Calculated properties

| Compound | Symmetry | Theory | Result | expt. |
|---|---|---|---|---|
| β-MnO2 | P42/mnm | DFT (r2SCAN) | density 5.25 g/cm³; cohesive energy 4.98 eV/atom | density = 5.203 g/cm³ (pyrolusite, from unit cell), cohesive energy = 4.4716 eV per atom (tetragonal, 0 K) |
| BaSrGa$_{6}$Te$_{8}$ | R$\bar{3}$m | r2SCAN+rVV10 | density 4.90 g/cm³; cohesive energy 3.43 eV/atom | - |
| Rb2O2 | Immm | r2SCAN+rVV10 | density 3.92 g/cm³; energy above competing phases -105 meV/atom; cohesive energy 3.02 eV/atom | density = 3.65 g/cm³ (orthorhombic) |
| Ga$_{2}$CrS$_{4}$ | C2/m | r2SCAN+rVV10 | density 3.77 g/cm³; energy above competing phases 62 meV/atom; cohesive energy 4.00 eV/atom | Ga2CrS4 (spinel, Fd-3m): density = 4.31 g/cm³ (X-ray density) |
| rhombohedral NdOF | - | DFT-PBE | density 6.49 g/cm³; energy above competing phases -48 meV/atom | NdOF (phase not stated): density = 6.69 g/cm³ |
| TlAgS | P2$_{1}$/m | r2SCAN+rVV10 | density 7.81 g/cm³; energy above competing phases 37 meV/atom; cohesive energy 3.11 eV/atom | - |
| YMn4Al8 | I4/mmm | DFT-PBE | density 4.44 g/cm³; energy above competing phases -27 meV/atom; cohesive energy 3.98 eV/atom; states at Fermi level 0.37 per eV per atom | - |
| NiVF$_{4}$ | Cmmm | r2SCAN+U | density 4.36 g/cm³; energy above competing phases 54 meV/atom | - |
| HfSnSe$_{3}$ | Pnma | r2SCAN+rVV10 | density 6.61 g/cm³; energy above competing phases 0 meV/atom; cohesive energy 4.77 eV/atom | - |
| AuClF | Ibam | r2SCAN+rVV10 | density 7.00 g/cm³; energy above competing phases 60 meV/atom; cohesive energy 2.68 eV/atom | - |
| cubic antiperovskite Ba3SbN | Pm-3m | r2SCAN+rVV10 | density 5.53 g/cm³; energy above competing phases 63 meV/atom; cohesive energy 3.92 eV/atom | - |
| LaMnGa | P-62m | DFT (r2SCAN) | density 6.20 g/cm³; cohesive energy 3.74 eV/atom; states at Fermi level 0.507 per eV per atom | - |
| NiCoTe$_{2}$ | P$\bar{3}$m1 | DFT (r2SCAN) | density 8.32 g/cm³; energy above competing phases 114 meV/atom; cohesive energy 3.55 eV/atom; states at Fermi level 0.74 per eV per atom | - |
| MnTiCl5 | I41/a | r2SCAN+U | density 2.61 g/cm³; energy above competing phases 13 meV/atom | - |
| KCaH$_{3}$ | Pnma | DFT (r2SCAN) | density 1.56 g/cm³; energy above competing phases 34 meV/atom; cohesive energy 2.47 eV/atom | - |
| NaTl$_{3}$ | Fm$\bar{3}$m | DFT (r2SCAN) | density 9.34 g/cm³; cohesive energy 1.91 eV/atom; states at Fermi level 0.412 per eV per atom | - |
| Si2Te | Cmcm | rev-vdW-DF2 | density 3.94 g/cm³; states at Fermi level 0.16 per eV per atom | - |
| YB$_{2}$Br | I4/mmm | DFT-PBE | density 4.11 g/cm³; cohesive energy 5.35 eV/atom; states at Fermi level 0.14 per eV per atom | - |
| Al$_{4}$O$_{3}$(AsO$_{4}$)$_{2}$ | P$\bar{1}$ | DFT-PBE | density 4.12 g/cm³; energy above competing phases 70 meV/atom; cohesive energy 5.38 eV/atom | - |
| Tm$_{3}$S$_{4}$ | Pm$\bar{3}$m | DFT-PBE | density 6.69 g/cm³; states at Fermi level 0.20 per eV per atom | - |
| BiCu$_{2}$O$_{4}$ | I4$_{1}$/a | r2SCAN+rVV10 | density 8.29 g/cm³; energy above competing phases -32 meV/atom; cohesive energy 4.17 eV/atom | - |
| K4Ni3F12 | I4/mmm | r2SCAN+U | density 3.65 g/cm³; energy above competing phases 33 meV/atom; states at Fermi level 0.07 per eV per atom | - |
| Ba$_{3}$CdIn$_{2}$O$_{5}$S$_{2}$ | I$\bar{4}$m2 | DFT (r2SCAN) | density 5.95 g/cm³; cohesive energy 4.59 eV/atom | - |
| RbYBeF6 | P21/m | DFT (r2SCAN) | density 4.00 g/cm³; energy above competing phases -20 meV/atom; cohesive energy 5.44 eV/atom | - |